Task: estimate the vdW-DF-cx result for the fcc Rh(111) / one sheet of graphene / fcc Rh(111) junction (listed from the bottom up, matched at 13:16:13 surface cells, strained by up to 0.8%, each crystal's close-packed rows turned from the last one's by 14° then 14°, the two leads aligned, taking the sheet's zigzag rows) (remark: the same calculation in r2SCAN missed its lab check; an idealized interface; a layer is distorted or partly rebuilt).
Answer: work of adhesion (between the graphene and the upper Rh) 1.49 J/m²

Q: What does ωB97M-V/C-PCM//B3LYP-D4 give for the aqueous cleavage of the Si-O bond of Si(OSiH3)3-OH (a cluster model of SiO2) by NH2O⁻ (3 further explicit waters, etchant at 1 mol/L, associative path) (remark: this method missed its lab check)?
A: The G$_{rel}$ of the reactant complex (RC) at 25 °C, with the infinitely separated reactants set to zero is -29.0 kJ/mol, the activation free energy from the separated reactants to the first transition state (Si–O bond formation) at 25 °C is 19.8 kJ/mol, the ΔG(INT1, adduct) at 25 °C relative to separated reactants is -16.9 kJ/mol, the free energy of the second transition state (formation of the Si–O bond) relative to the isolated reactants at 25 °C is 41.1 kJ/mol, the free energy of intermediate 2 (an adduct) with respect to the isolated reactants at 25 °C is 15.5 kJ/mol and the Gibbs free energy change from the isolated reactants to the third transition state (coupled Si-O cleavage and H transfer) at 25 °C is 27.5 kJ/mol.

Task: estimate the HSE06-D3(BJ)//r²SCAN+rVV10 result for the etch step *TiF2 + HCl(g) → *TiF2-Cl + H (on 1 O) (HCl splitting its H-Cl bond) on F-terminated rutile TiO$_{2}$(110) with terminal and bridging fluorine densities of 5.2 and 5.2 nm⁻², respectively (site containing one Ti center with initial ligands O (1.86, 1.90, 1.90, 2.02 Å) and F (1.97, 1.97 Å), 1.15 nm² slab cell) (remark: not checked against measurements; a surface atom is also pulled from its site; sensitive to the slab's thickness; the surface is metastable, as it has a lower form).
Answer: energy of the product relative to the separated reactants 0.83 eV

Task: estimate the ωB97M-V//ωB97X-D3(BJ) result for the gas-phase ligand exchange Ru(Me-amd)2(CO)2 + SiH2Cl2 → Ru(Me-amd)Cl(CO)2 + SiH2ClN(C(CH3)(NCH3))(CH3) (Me-amd: N,N'-dimethylacetamidinate) (remark: not checked against measurements; the saddle lies below the separated products).
Answer: enthalpic barrier at 298 K from infinitely separated reactants along the singlet reaction path 0.0 kJ/mol

Task: estimate the ωB97M-V//ωB97X-D3(BJ) result for the gas-phase dissociative ionization e⁻ + Si(NSi2H6) → Si + NSi2H6⁺ (rearranged) + 2 e⁻ (remark: not checked against measurements).
Answer: 0 K thermochemical threshold energy 10.26 eV

Task: estimate the r²SCAN+rVV10 result for the reaction Si(OH)(OtBu)3 → Si(OH)(OtBu)2* + OtBu* (Si(OH)(OtBu)3 = tris(tert-butoxy)(hydroxy)silane) on bare W(110) (1.13 nm² cell) (remark: this method missed its lab check on barriers; crowded by its periodic images).
Answer: ΔE‡ relative to the separated reactants -1.87 eV

Q: What does r²SCAN on r²SCAN+rVV10 geometries give for a C atom (in C4F4; bonded to 2 F and C, and to Mo of the surface) of reacted hexafluorobutadiene (split into C4F4 (on Mo) and 2 × F (on Mo)) on adsorbate-free Mo(110) (0.89 nm⁻² coverage) (remark: other products may be lower)?
A: The ground-state partial charge on C from Bader analysis is 0.72 e, the Bader atomic charge q(C) in the core-hole final state, hole charge counted is -0.04 e and the Bader electron gain ΔN of the adsorbate in response to core ionization (overestimates the transferred charge) is 0.89.

Task: estimate the DD-PBE0 on HSE06 geometries result for F at an interstitial site complexed with Mg at the Zn position (F$_{\mathrm{i}}$–Mg$_{\mathrm{Zn}}$) in monoclinic GaInO$_{4}$Zn (P2/m, #10) (Ga and Zn ordered in rows, charge 0, spin 1/2, about C1 symmetry, nucleus: Ga with 5 O at 1.88 to 2.12 Å, 3.55 Å from the atom with the most spin) (remark: a lower, rearranged state exists; the sign means little, as η is near 1).
Answer: ⁶⁹Ga nuclear quadrupole coupling eQV_zz/h -5.32 MHz

Q: What does PBEsol ΔSCF on r²SCAN+rVV10 geometries give for an I atom (in HfI3; bonded to Hf) of the adsorbed product of the step O-H* + HfI4 → O-HfI3* + HI on hydroxyl-covered monoclinic HfO$_{2}$(-111) with OH densities of 2.3 nm⁻² (terminal) and 2.3 nm⁻² (bridging) (0.76 nm⁻² coverage) (remark: its lab check passed, but had no case like this; the product may have lower forms)?
A: The I 3d5/2 core ionization energy (relative to the vacuum level of the surface with no adsorbate, calibrated using one experimental peak) is 624.10 eV.

Task: estimate the r²SCAN with a full core hole result for an O atom (neighbours Zn at 1.99 Å (which has 4 O), In at 2.06 Å (4 O), In at 2.18 Å (5 O), In at 2.44 Å (5 O); 2.7 Å from the defect) at an O vacancy (charge 0; the missing O was bonded to 2 In and 1 Zn; nearest metals Zn at 1.6 Å, In at 1.9 Å, In at 2.3 Å, Zn at 2.7 Å and Zn at 3.1 Å) in amorphous indium-zinc oxide (1:3 In:Zn) (remark: such values missed their lab check; a learned potential made the glass; it may ionize in a larger cell).
Answer: shift in the O K-edge absorption threshold with respect to the same atom without the defect -0.51 eV and O K-edge NEXAFS centroid shift referenced to the same atom without the defect -0.05 eV

Q: What does PBE0-D3(BJ) give for gaseous Zn(NHMe)2?
A: The d_Zn-N (central atom-ligand bond) is 1.788 Å, the q$_{IAO}$ of the central Zn is 1.34 e and the central-atom Zn charge from Bader charge analysis is 1.06 e.

Task: estimate the r²SCAN result for an O monovacancy complexed with Zn at the Al position (V$_{\mathrm{O}}$–Zn$_{\mathrm{Al}}$) in alpha-Al$_{2}$O$_{3}$ (net charge -1 e) (remark: such values missed their lab check).
Answer: initial-state chemical shift of the O 1s binding energy with respect to the defect-free host, averaged over 2 atoms located 2.4 Å from the center of the defect -0.80 eV, initial-state O 1s BE shift vs. pristine bulk (one atom at 2.5 Å from the defect center, lower-valued of 2 distinct environments there) -1.06 eV, initial-state O 1s core-level shift (CLS, binding-energy scale) from pristine bulk for one atom in the shell 2.5 Å from the defect center, higher in value of the shell's 2 site classes -0.99 eV, initial-state O 1s core-level binding energy shift relative to the pristine crystal for an atom 2.7 Å from the defect center -0.16 eV, initial-state O 1s BE shift vs. pristine bulk (one atom at 2.8 Å from the defect center, lower-valued of 2 distinct environments there) -0.27 eV and initial-state O 1s core-level shift (CLS, binding-energy scale) from pristine bulk for one atom in the shell 2.8 Å from the defect center, higher in value of the shell's 2 site classes -0.21 eV

Task: estimate the r²SCAN-D4/SMD//B3LYP-D4 with no outer waters result for the complexation equilibrium [Cu(H$_{2}$O)$_{6}$]²⁺ + CH$_{3}$O$_{3}$S⁻ ⇌ [Cu(CH$_{3}$O$_{3}$S)(H$_{2}$O)$_{5}$]⁺ + H$_{2}$O in water (ligand, in any protonation state: methanesulfonate) (remark: the same calculation in ωB97M-V/SMD missed its lab check; the method's mean absolute error on like measurements is 8.8 log units).
Answer: log10 of the complex formation constant at 25 °C 3.5

Task: estimate the rev-vdW-DF2 result for the reaction W((CH3)3CN)2(N(CH3)2)2* + H* → W((CH3)3CN)2(N(CH3)2)* + HN(CH3)2* on Si-terminated tetragonal WSi2(112) (remark: this method puts whole depositions too far uphill).
Answer: reaction energy at infinite separation of the adsorbed species -1.04 eV

Q: What does r²SCAN+rVV10//rev-vdW-DF2 give for the SiH$_{3}$SiH$_{2}$ adsorbate on Rh(111) precovered with acetylacetonate (acac) at an areal density of 1.3 nm⁻² (1.57 nm² cell, acac: acetylacetonate) (remark: the same calculation in rev-vdW-DF2 missed its lab check on clean surfaces; the energy of spin polarization is rev-vdW-DF2's; the slab's lower magnetic state isn't used)?
A: The E$_{form}$ using SiH$_{4}$ gas and H$_{2}$ gas as references is 1.58 eV.

Task: estimate the DD-PBE0 on HSE06 geometries result for a C monovacancy complexed with O at the C position (V$_{\mathrm{C}}$–O$_{\mathrm{C}}$) in 3C-CSi (3C, q = +1, S = 1/2, approx. Cs point group).
Answer: summed spin population Σρ(C) 0.36 electrons, summed spin population Σρ(O) 0.00 electrons and summed spin population Σρ(Si) 0.64 electrons